First-principles data

gaseous BMe2(OMe)⁺, doublet, cation of: methoxydimethylborane
functional: ωB97X-D3(BJ)
zero-point energy: 3.202 eV